crystal & space group & system & method & remark & step dipole moment per repeat unit (positive when it reduces the work function) [D] \\
\hline
CoSi2 & - & A step (close-packed, with a square microfacet) on the (111) surface, fluorite structure, unreconstructed, terrace ending in a whole Si-Co-Si layer, one layer high, from the vicinal (335) surface with terraces 11.9 Å wide, second lowest-energy edge termination in PBEsol at midway chemical potentials, whose least coordinated atom is Si with 5 neighbours, stoichiometric & LDA on rescaled PBEsol geometries & such dipoles came out smaller than the few measured ones & 0.224 \\
AlNi & Pm-3m & step along [010] on the Al-terminated (100) surface, unreconstructed, one layer high, from the vicinal (201) surface with terraces 5.7 Å wide, second lowest-energy edge termination in PBEsol at midway chemical potentials, whose least coordinated atom is Al with 6 neighbours, with 0.5 more Al atoms per period than the crystal and its terraces would have & LDA on rescaled PBEsol geometries & such dipoles came out smaller than the few measured ones & -0.191 \\